Calculated properties

When tetragonal UNi2Si2 [I4/mmm] is calculated with r2SCAN meta-GGA, the mean ε2 of the transitions between bands from 800 to 2500 nm is 36.0, the mean absorption of a small sphere in water from 700 to 1350 nm is 5.1 μm² per μm³ and the mean absorption of a small sphere in water from 400 to 700 nm is 19.1 μm² per μm³.
When rhombohedral Ti3Ta3N7 [R3] is calculated with r2SCAN meta-GGA, the mean ε2 of the transitions between bands from 800 to 2500 nm is 58.0, the mean absorption of a small sphere in water from 700 to 1350 nm is 3.0 μm² per μm³ and the mean absorption of a small sphere in water from 400 to 700 nm is 31.7 μm² per μm³.